Calculated properties

r2SCAN meta-GGA predicts that an O atom (bonded to 1 In and 2 Ga; 2.92 Å from the defect) at an O vacancy with one H 3.5 Å away (charge -1; as H on metal; the missing O was bonded to 1 In and 2 Ga; the metals nearest to the vacant site are In at 1.5 Å, Ga at 1.7 Å, In at 2.6 Å, Ga at 2.9 Å and Ga at 3.2 Å) in In-Ga-Zn oxide (amorphous, 1:2:1 metal atomic ratio) (remark: not checked against measurements; a learned potential made the glass; metals trap two of the electrons, and in HSE06 such forms are almost never as stable as charge +1; without the cell's charged background, about 0.2 eV higher per unit of positive charge; with the core hole its sign may differ) has an O 1s BE shift (initial state only) vs. mean O BE of the defect-free film of -0.29 eV and an initial-state O 1s core-level binding energy shift relative to the same atom in the defect-free structure of -0.21 eV.
r2SCAN meta-GGA gives an O atom (bonded to 1 In, 1 Ga and 1 Zn; 3.31 Å from the defect) at an O vacancy holding one H (charge -1; as H on metal; the missing O was bonded to 2 In and 2 Zn; nearest metals Zn at 1.8 Å, Zn at 2.0 Å, In at 2.1 Å, In at 2.6 Å and Zn at 3.8 Å) in amorphous InGaZnO4 (remark: not checked against measurements; a learned potential made the glass; it may ionize in a larger cell; metals trap two of the electrons, and in HSE06 such forms are almost never as stable as charge +1; without the cell's charged background, about 0.2 eV higher per unit of positive charge; with the core hole its sign may differ) an O 1s BE shift (initial state only) vs. mean O BE of the defect-free film of -0.74 eV and an initial-state O 1s core-level binding energy shift relative to the same atom in the defect-free structure of -0.01 eV.
r2SCAN meta-GGA predicts that an O atom (bonded to 2 In and 2 Zn; 2.87 Å from the defect) at an O vacancy (charge +2; the missing O was bonded to 2 In and 2 Zn; nearest metals In at 2.1 Å, Zn at 2.2 Å, In at 2.6 Å, Zn at 2.8 Å and In at 3.4 Å) in In-Ga-Zn oxide (amorphous, 5:1:3 metal atomic ratio) (remark: not checked against measurements; a learned potential made the glass; without the cell's charged background, about 0.2 eV higher per unit of positive charge; with the core hole its sign may differ) has an O 1s BE shift (initial state only) vs. mean O BE of the defect-free film of 0.35 eV and an initial-state O 1s core-level binding energy shift relative to the same atom in the defect-free structure of 0.22 eV.
r2SCAN meta-GGA gives an O atom (bonded to 1 Ga and 3 Zn; 3.33 Å from the defect) at interstitial H (charge +1; as a hydroxyl; nearest metals Zn at 2.5 Å, Ga at 2.5 Å, Ga at 2.5 Å, Ga at 2.6 Å and Zn at 2.8 Å) in a-GaZnO (Ga:Zn = 1:1) (remark: not checked against measurements; a learned potential made the glass; includes a lasting rearrangement of the glass; without the cell's charged background, about 0.2 eV higher per unit of positive charge; with the core hole its sign may differ) an O 1s BE shift (initial state only) vs. mean O BE of the defect-free film of -0.04 eV and an initial-state O 1s core-level binding energy shift relative to the same atom in the defect-free structure of -0.06 eV.
r2SCAN meta-GGA gives an O atom (bonded to 1 In and 2 Ga; 2.45 Å from the defect) at an O vacancy with one H 3.9 Å away (charge -1; as H on metal; the missing O was bonded to 1 In, 2 Ga and 1 Zn; the metals nearest to the vacant site are Zn at 1.5 Å, Ga at 1.8 Å, Ga at 2.1 Å, Zn at 2.6 Å and In at 3.6 Å) in In-Ga-Zn oxide (amorphous, 2:3:1 metal atomic ratio) (remark: not checked against measurements; a learned potential made the glass; metals trap two of the electrons, and in HSE06 such forms are almost never as stable as charge +1; without the cell's charged background, about 0.2 eV higher per unit of positive charge; with the core hole its sign may differ) an O 1s BE shift (initial state only) vs. mean O BE of the defect-free film of -0.04 eV and an initial-state O 1s core-level binding energy shift relative to the same atom in the defect-free structure of 0.43 eV.
r2SCAN meta-GGA predicts that an O atom (bonded to 2 Ga and 1 Zn; 2.77 Å from the defect) at interstitial H (charge +1; as a hydroxyl; nearest metals Zn at 2.6 Å, Zn at 2.6 Å, Zn at 2.7 Å, Zn at 3.1 Å and Ga at 3.4 Å) in a-GaZnO (Ga:Zn = 1:5) (remark: not checked against measurements; a learned potential made the glass; includes a lasting rearrangement of the glass; without the cell's charged background, about 0.2 eV higher per unit of positive charge; with the core hole its sign may differ) has an O 1s BE shift (initial state only) vs. mean O BE of the defect-free film of 0.34 eV and an initial-state O 1s core-level binding energy shift relative to the same atom in the defect-free structure of 0.32 eV.
r2SCAN meta-GGA gives an O atom (bonded to 3 Ga; 2.78 Å from the defect) at an O vacancy holding one H (charge -1; as H on metal; the missing O was bonded to 3 Ga; nearest metals Ga at 1.5 Å, Ga at 1.5 Å, Ga at 1.8 Å, Ga at 3.3 Å and Ga at 3.5 Å) in amorphous Ga-Zn oxide (Ga:Zn = 5:1) (remark: not checked against measurements; a learned potential made the glass; metals trap two of the electrons; without the cell's charged background, about 0.2 eV higher per unit of positive charge; with the core hole its sign may differ) an O 1s BE shift (initial state only) vs. mean O BE of the defect-free film of -0.20 eV and an initial-state O 1s core-level binding energy shift relative to the same atom in the defect-free structure of -0.18 eV.
r2SCAN meta-GGA gives an O atom (bonded to 1 Ga and 3 Zn; to 1 Ga and 2 Zn without the defect; 2.63 Å from the defect) at an O vacancy holding one H (charge -1; as H on metal; the missing O was bonded to 1 In, 1 Ga and 1 Zn; nearest metals Zn at 2.2 Å, Ga at 2.2 Å, In at 2.5 Å, Ga at 2.8 Å and Zn at 3.1 Å) in In-Ga-Zn oxide (amorphous, 1:4:1 metal atomic ratio) (remark: not checked against measurements; a learned potential made the glass; it may ionize in a larger cell; metals trap two of the electrons, and in HSE06 such forms are almost never as stable as charge +1; without the cell's charged background, about 0.2 eV higher per unit of positive charge; with the core hole its sign may differ) an O 1s BE shift (initial state only) vs. mean O BE of the defect-free film of 0.30 eV and an initial-state O 1s core-level binding energy shift relative to the same atom in the defect-free structure of 0.37 eV.
r2SCAN meta-GGA gives an O atom (bonded to 1 In and 2 Ga; 2.46 Å from the defect) at interstitial H (charge -1; as H on metal; nearest metals Zn at 1.6 Å, Ga at 1.8 Å, Zn at 2.9 Å, Ga at 3.0 Å and Ga at 3.3 Å) in In-Ga-Zn oxide (amorphous, 1:1:2 metal atomic ratio) (remark: not checked against measurements; a learned potential made the glass; usually not the lowest form at this charge; includes a lasting rearrangement of the glass; without the cell's charged background, about 0.2 eV higher per unit of positive charge; with the core hole its sign may differ) an O 1s BE shift (initial state only) vs. mean O BE of the defect-free film of 0.16 eV and an initial-state O 1s core-level binding energy shift relative to the same atom in the defect-free structure of -0.47 eV.
r2SCAN meta-GGA gives an O atom (bonded to 3 In and 1 Zn; 2.98 Å from the defect) at an O vacancy (charge +2; the missing O was bonded to 2 In, 1 Ga and 1 Zn; nearest metals In at 2.4 Å, In at 2.5 Å, Ga at 2.6 Å, Zn at 2.9 Å and Zn at 3.0 Å) in In-Ga-Zn oxide (amorphous, 3:2:1 metal atomic ratio) (remark: not checked against measurements; a learned potential made the glass; without the cell's charged background, about 0.2 eV higher per unit of positive charge; with the core hole its sign may differ) an O 1s BE shift (initial state only) vs. mean O BE of the defect-free film of -0.28 eV and an initial-state O 1s core-level binding energy shift relative to the same atom in the defect-free structure of 0.17 eV.
r2SCAN meta-GGA predicts that an O atom (bonded to 2 In and 2 Zn; 3.40 Å from the defect) at an O vacancy (charge 0; the missing O was bonded to 4 Zn; nearest metals Zn at 1.6 Å, Zn at 1.7 Å, Zn at 1.8 Å, Zn at 2.0 Å and Zn at 3.4 Å) in a-InZnO (In:Zn = 1:5) (remark: not checked against measurements; a learned potential made the glass; with the core hole its sign may differ) has an O 1s BE shift (initial state only) vs. mean O BE of the defect-free film of 0.24 eV and an initial-state O 1s core-level binding energy shift relative to the same atom in the defect-free structure of 0.06 eV.
r2SCAN meta-GGA gives an O atom (bonded to 3 Ga; 2.49 Å from the defect) at interstitial H (charge -1; as a hydroxyl; nearest metals Ga at 2.6 Å, Ga at 2.6 Å, Ga at 2.7 Å, Ga at 2.8 Å and Ga at 3.0 Å) in a-InGaO (In:Ga = 1:5) (remark: not checked against measurements; a learned potential made the glass; metals trap two of the electrons, and in HSE06 such forms are almost never as stable as charge +1; includes a lasting rearrangement of the glass; without the cell's charged background, about 0.2 eV higher per unit of positive charge; with the core hole its sign may differ) an O 1s BE shift (initial state only) vs. mean O BE of the defect-free film of 0.10 eV and an initial-state O 1s core-level binding energy shift relative to the same atom in the defect-free structure of -0.03 eV.
r2SCAN meta-GGA predicts that an O atom (bonded to 4 In; 3.12 Å from the defect) at interstitial H (charge +1; as a hydroxyl; nearest metals In at 2.6 Å, In at 2.6 Å, In at 2.8 Å, Ga at 2.8 Å and Ga at 3.0 Å) in amorphous In-Ga oxide (In:Ga = 2:1) (remark: not checked against measurements; a learned potential made the glass; without the cell's charged background, about 0.2 eV higher per unit of positive charge; with the core hole its sign may differ) has an O 1s BE shift (initial state only) vs. mean O BE of the defect-free film of 0.34 eV and an initial-state O 1s core-level binding energy shift relative to the same atom in the defect-free structure of 0.45 eV.
r2SCAN meta-GGA gives an O atom (bonded to 4 In; 3.15 Å from the defect) (the lower in shift of 2 such) at an O vacancy (charge 0; the missing O was bonded to 3 In and 1 Zn; nearest metals In at 2.1 Å, Zn at 2.1 Å, In at 2.1 Å, In at 2.4 Å and In at 3.8 Å) in amorphous In-Zn oxide (In:Zn = 5:1) (remark: not checked against measurements; a learned potential made the glass; it may ionize in a larger cell; with the core hole its sign may differ) an O 1s BE shift (initial state only) vs. mean O BE of the defect-free film of -0.17 eV and an initial-state O 1s core-level binding energy shift relative to the same atom in the defect-free structure of 0.06 eV.
r2SCAN meta-GGA gives an O atom (bonded to 4 In; 2.77 Å from the defect) (the higher in shift of 2 such) at an O vacancy holding two H (charge +2; as one H on metal and a hydroxyl; the missing O was bonded to 3 In and 1 Ga; nearest metals In at 2.1 Å, Ga at 2.2 Å, In at 2.2 Å, In at 2.5 Å and In at 3.4 Å) in a-InGaO (In:Ga = 3:1) (remark: not checked against measurements; a learned potential made the glass; without the cell's charged background, about 0.2 eV higher per unit of positive charge; with the core hole its sign may differ) an O 1s BE shift (initial state only) vs. mean O BE of the defect-free film of 0.35 eV and an initial-state O 1s core-level binding energy shift relative to the same atom in the defect-free structure of 0.08 eV.
r2SCAN meta-GGA predicts that an O atom (bonded to 2 Ga and 1 Zn; 2.72 Å from the defect) at an O vacancy holding two H (charge +2; as one H on metal and a hydroxyl; the missing O was bonded to 2 Ga and 2 Zn; nearest metals Ga at 1.7 Å, Ga at 2.3 Å, Zn at 2.4 Å, Zn at 2.5 Å and Ga at 3.5 Å) in amorphous Ga-Zn oxide (Ga:Zn = 2:1) (remark: not checked against measurements; a learned potential made the glass; without the cell's charged background, about 0.2 eV higher per unit of positive charge; with the core hole its sign may differ) has an O 1s BE shift (initial state only) vs. mean O BE of the defect-free film of 0.01 eV and an initial-state O 1s core-level binding energy shift relative to the same atom in the defect-free structure of -0.02 eV.
r2SCAN meta-GGA gives an O atom (of a hydroxyl; neighbours In at 2.14 Å (which has 5 O), In at 2.18 Å (6 O), In at 2.59 Å (6 O); H at 1.003 Å; 1.0 Å from the defect) at interstitial H (charge -1; as a hydroxyl; nearest metals In at 2.6 Å, In at 2.6 Å, In at 2.6 Å, Ga at 2.7 Å and Zn at 2.9 Å) in amorphous In-Ga-Zn oxide (In:Ga:Zn = 5:1:6) (remark: not checked against measurements; a learned potential made the glass; it may ionize in a larger cell; metals trap two of the electrons, and in HSE06 such forms are almost never as stable as charge +1; includes a lasting rearrangement of the glass; without the cell's charged background, about 0.2 eV higher per unit of positive charge; with the core hole its sign may differ) an O 1s BE shift (initial state only) vs. mean O BE of the defect-free film of 0.67 eV and an initial-state O 1s core-level binding energy shift relative to the same atom in the defect-free structure of 1.26 eV.
r2SCAN meta-GGA gives an O atom (bonded to 4 In; 2.52 Å from the defect) at an O vacancy holding one H (charge -1; as H on metal; the missing O was bonded to 3 In and 1 Ga; nearest metals In at 2.0 Å, Ga at 2.1 Å, In at 2.2 Å, In at 2.2 Å and Zn at 3.3 Å) in In-Ga-Zn oxide (amorphous, 3:1:2 metal atomic ratio) (remark: not checked against measurements; a learned potential made the glass; it may ionize in a larger cell; metals trap two of the electrons, and in HSE06 such forms are almost never as stable as charge +1; without the cell's charged background, about 0.2 eV higher per unit of positive charge; with the core hole its sign may differ) an O 1s BE shift (initial state only) vs. mean O BE of the defect-free film of -0.05 eV and an initial-state O 1s core-level binding energy shift relative to the same atom in the defect-free structure of 0.02 eV.
r2SCAN meta-GGA gives an O atom (of a hydroxyl; neighbours Zn at 2.02 Å (which has 4 O), Ga at 2.10 Å (5 O), Zn at 2.28 Å (3 O); H at 0.967 Å; 0.97 Å from the defect) at interstitial H (charge -1; as a hydroxyl; nearest metals Zn at 2.3 Å, Zn at 2.5 Å, Ga at 2.6 Å, Ga at 2.6 Å and Zn at 2.7 Å) in In-Ga-Zn oxide (amorphous, 1:3:6 metal atomic ratio) (remark: not checked against measurements; a learned potential made the glass; it may ionize in a larger cell; metals trap two of the electrons, and in HSE06 such forms are almost never as stable as charge +1; without the cell's charged background, about 0.2 eV higher per unit of positive charge; with the core hole its sign may differ) an O 1s BE shift (initial state only) vs. mean O BE of the defect-free film of 0.55 eV and an initial-state O 1s core-level binding energy shift relative to the same atom in the defect-free structure of 0.72 eV.
r2SCAN meta-GGA predicts that an O atom (bonded to 1 In and 3 Zn; 3.43 Å from the defect) at an O vacancy (charge +2; the missing O was bonded to 4 In; nearest metals In at 2.4 Å, In at 2.5 Å, In at 2.5 Å, In at 2.7 Å and Zn at 3.5 Å) in a-InZnO (In:Zn = 2:1) (remark: not checked against measurements; a learned potential made the glass; without the cell's charged background, about 0.2 eV higher per unit of positive charge; with the core hole its sign may differ) has an O 1s BE shift (initial state only) vs. mean O BE of the defect-free film of 0.27 eV and an initial-state O 1s core-level binding energy shift relative to the same atom in the defect-free structure of 0.04 eV.
r2SCAN meta-GGA predicts that an O atom (bonded to 2 Ga and 2 Zn; 2.65 Å from the defect) at interstitial H (charge -1; as H on metal; nearest metals Zn at 1.6 Å, Zn at 1.7 Å, Zn at 2.3 Å, Zn at 2.5 Å and Ga at 2.9 Å) in a-GaZnO (Ga:Zn = 1:2) (remark: not checked against measurements; a learned potential made the glass; usually not the lowest form at this charge; without the cell's charged background, about 0.2 eV higher per unit of positive charge; with the core hole its sign may differ) has an O 1s BE shift (initial state only) vs. mean O BE of the defect-free film of -0.32 eV and an initial-state O 1s core-level binding energy shift relative to the same atom in the defect-free structure of -0.13 eV.
r2SCAN meta-GGA predicts that an O atom (bonded to 2 In and 2 Zn; 3.06 Å from the defect) at interstitial H (charge -1; as H on metal; nearest metals Zn at 1.6 Å, Zn at 1.7 Å, Zn at 2.7 Å, In at 2.9 Å and Zn at 3.2 Å) in amorphous In-Zn oxide (In:Zn = 1:3) (remark: not checked against measurements; a learned potential made the glass; usually not the lowest form at this charge; includes a lasting rearrangement of the glass; without the cell's charged background, about 0.2 eV higher per unit of positive charge; with the core hole its sign may differ) has an O 1s BE shift (initial state only) vs. mean O BE of the defect-free film of 0.42 eV and an initial-state O 1s core-level binding energy shift relative to the same atom in the defect-free structure of -0.10 eV.
r2SCAN meta-GGA gives an O atom (bonded to 1 In, 1 Ga and 1 Zn; 3.54 Å from the defect) at interstitial H (charge +1; as a hydroxyl; nearest metals In at 2.5 Å, In at 2.5 Å, In at 2.7 Å, Zn at 3.0 Å and In at 3.3 Å) in In-Ga-Zn oxide (amorphous, 2:1:2 metal atomic ratio) (remark: not checked against measurements; a learned potential made the glass; without the cell's charged background, about 0.2 eV higher per unit of positive charge; with the core hole its sign may differ) an O 1s BE shift (initial state only) vs. mean O BE of the defect-free film of -0.04 eV and an initial-state O 1s core-level binding energy shift relative to the same atom in the defect-free structure of 0.03 eV.
r2SCAN meta-GGA predicts that an O atom (bonded to 1 In and 2 Ga; 3.33 Å from the defect) at interstitial H (charge +1; as a hydroxyl; nearest metals In at 2.7 Å, In at 2.7 Å, In at 2.8 Å, Ga at 3.0 Å and Ga at 3.4 Å) in a-InGaO (In:Ga = 1:1) (remark: not checked against measurements; a learned potential made the glass; without the cell's charged background, about 0.2 eV higher per unit of positive charge; with the core hole its sign may differ) has an O 1s BE shift (initial state only) vs. mean O BE of the defect-free film of 0.21 eV and an initial-state O 1s core-level binding energy shift relative to the same atom in the defect-free structure of 0.06 eV.
r2SCAN meta-GGA predicts that an O atom (neighbours Ga at 1.87 Å (which has 4 O), Ga at 1.88 Å (4 O), Ga at 1.97 Å (4 O)) in amorphous In-Ga oxide (In:Ga = 1:2) (defect-free, quenched sample 8) (remark: not checked against measurements; a learned potential made the glass) has an O 1s BE shift (initial state only) vs. mean O BE of the defect-free film of 0.97 eV.
r2SCAN meta-GGA predicts that an O atom (bonded to 2 Ga and 2 Zn; 2.02 Å from the defect) at an O vacancy (charge +2; the missing O was bonded to 2 Ga and 2 Zn; nearest metals Ga at 1.9 Å, Zn at 2.4 Å, Ga at 2.4 Å, Zn at 2.5 Å and Zn at 3.6 Å) in amorphous In-Ga-Zn oxide (In:Ga:Zn = 2:1:3) (remark: not checked against measurements; a learned potential made the glass; includes a lasting rearrangement of the glass; without the cell's charged background, about 0.2 eV higher per unit of positive charge; with the core hole its sign may differ) has an O 1s BE shift (initial state only) vs. mean O BE of the defect-free film of 0.55 eV and an initial-state O 1s core-level binding energy shift relative to the same atom in the defect-free structure of 0.51 eV.
r2SCAN meta-GGA predicts that an O atom (bonded to 3 In and 1 Zn; 3.49 Å from the defect) at an O vacancy holding one H (charge +1; as H on metal; the missing O was bonded to 2 In and 2 Zn; nearest metals Zn at 2.0 Å, In at 2.1 Å, Zn at 2.1 Å, In at 2.5 Å and Zn at 2.9 Å) in amorphous In-Zn oxide (In:Zn = 1:2) (remark: not checked against measurements; a learned potential made the glass; without the cell's charged background, about 0.2 eV higher per unit of positive charge; with the core hole its sign may differ) has an O 1s BE shift (initial state only) vs. mean O BE of the defect-free film of 0.01 eV and an initial-state O 1s core-level binding energy shift relative to the same atom in the defect-free structure of 0.10 eV.
r2SCAN meta-GGA gives an O atom (bonded to 4 In; 3.99 Å from the defect) at an O vacancy holding two H (charge +2; as one H on metal and a hydroxyl; the missing O was bonded to 2 In and 1 Ga; nearest metals Ga at 1.7 Å, In at 2.3 Å, In at 2.9 Å, In at 3.3 Å and Zn at 3.4 Å) in amorphous In-Ga-Zn oxide (In:Ga:Zn = 3:1:1) (remark: not checked against measurements; a learned potential made the glass; includes a lasting rearrangement of the glass; without the cell's charged background, about 0.2 eV higher per unit of positive charge; with the core hole its sign may differ) an O 1s BE shift (initial state only) vs. mean O BE of the defect-free film of 0.56 eV and an initial-state O 1s core-level binding energy shift relative to the same atom in the defect-free structure of 0.15 eV.